First-principles data

crystal & symmetry & system & theory & bulk modulus [GPa] \\
\hline
Ag7Al & Fmmm & - & SevenNet-0 (machine-learned potential) & 91 \\
LiRhSe2 & R-3m & - & MACE-MPA-0 (machine-learned potential) & 52 \\
Fr$_2$H$_6$Ti & P$\bar{3}$m1, #164 & - & r2SCAN & 13 \\
As$_2$GeMg & P$\bar{4}$m2, #115 & - & r2SCAN & 60 \\
CLu$_3$Tl & Pm$\bar{3}$m, #221 & - & r2SCAN & 95 \\
CuMg$_7$O$_8$ & P4/mmm, #123 & - & MACE-MPA-0 (machine-learned potential) & 156 \\
Ta2Nb3Au & Cmmm & - & MACE-MPA-0 (machine-learned potential) & 179 \\
Ag$_2$Mg$_2$Sr & I4/mmm, #139 & cell parameters taken from SrMg$_2$Zn$_2$ & r2SCAN & 51 \\